Simulation summary

crystal	symmetry	case	method	remark	result	expt.
Fe4MnV5	No. 123	-	WC	-	D(E) averaged from about 0.2 eV below to about 0.2 eV above EF 1.091 states/eV per atom; spin polarization near EF 49.80 %; highest spin moment of any atom 1.463 Bohr magnetons	-
AlZn2Nb	No. 123	-	PBEsol	-	mean atomic volume 15 Å³ per atom	-
Ni4PdPtMn2	No. 25	-	WC	-	D(E) averaged from about 0.2 eV below to about 0.2 eV above EF 0.953 states/eV per atom; spin polarization near EF 2.23 %; highest spin moment of any atom 3.416 Bohr magnetons	-
MgSn2O3	No. 31	ε_biax = -1% in the (001) plane	LAK	-	conduction-band effective mass 0.44 m₀	-
ZnMnIn2F6	No. 225	uniaxially strained by -1% along [110]	PBEsol+U	-	mean atomic volume 14 Å³ per atom	-
Ta2ZrSiC4	No. 156	-	r2SCAN	-	formation energy per atom -0.1 eV/atom	-
VTa2HfC3	No. 160	ε_biax = -1% in the (0001) plane	BEEF-vdW	-	mean atomic volume 12 Å³ per atom	-
PdZrGe	No. 62	-	AM05	-	formation energy per atom -1.0 eV/atom	-
MnPt3Ni12	P4/mmm	-	PBEsol	-	magnetization M 0.7 μB per atom	-
ZnPbTe2	No. 156	-	PBEsol	without LO-TO splitting	top zone-centre optical mode 185 cm-1	-
hafnium germanate	No. 119	-	PBEsol	doubtful: two programs disagree under PBEsol	formation energy per atom -2.5 eV/atom	-
VHf2S4Te2	No. 8	-	MS1	-	magnetization M 0.2 μB per atom	-
C4H12Ge	No. 62	-	HISS	-	conduction-band effective mass 0.56 m₀	-
NiRuMoNb	No. 216	-	PET-OMat-S (machine-learned potential)	-	mean atomic volume 15 Å³ per atom	-
SrCu2SiS4	I-4	-	r2SCAN	-	theoretical density 3.628 g/cm^3; mean nearest-neighbor separation 2.287 angstrom	SrCu2SiS4 (trigonal): density 3.825 g/cm³ (from X-ray cell)
Mn3Fe3Pt2Ni4	P2/m	-	PBEsol	-	formation energy per atom 0.0 eV/atom	-
Li2MoF6	P312	-0.5% biaxial strain in the (0001) plane	PET-OMat-S (machine-learned potential)	-	energy relative to the unstrained structure 0.165 meV atom⁻¹; mean in-plane stress (negative in compression) -0.448 GPa	-
Bi3Ba6N2	No. 139	-	HISS	doubtful: it relaxed to a cell whose proportions differ from the given one's by over 8%	calculated energy gap 0.0 eV	-
HfSe	No. 194	-	PBEsol	-	mean atomic volume 19 Å³ per atom	-
Na2SnBrI3	I4mm	at 1.5 GPa	PBEsol+D3(BJ)	-	calculated smallest direct gap 0.617 eV	-
In3AlScYTe6	No. 5	C2 configuration, 53% heteroatomic pairs	r2SCAN	-	unit-cell parameter a 7.813 angstrom; b-axis lattice constant 13.47 angstrom; lattice constant c 7.642 angstrom; theoretical density 5.661 g/cm^3; mean nearest-neighbor separation 2.958 angstrom	-
Cu11Al	No. 12	-	PBEsol	-	lowest zone-center optical phonon frequency (negative if imaginary) 112.8 cm-1	-
IrRhGe4	P4/mmm	-	PET-OMat-S (machine-learned potential)	without LO-TO splitting	top zone-centre optical mode 203 cm-1	-
MgSc2Ge2	P4/mbm	+1.5% shear strain between [001] and [110]	PET-MAD-S 1.6 (machine-learned potential)	-	energy relative to the unstrained structure 0.951 meV atom⁻¹; shear stress τ 1.050 GPa	-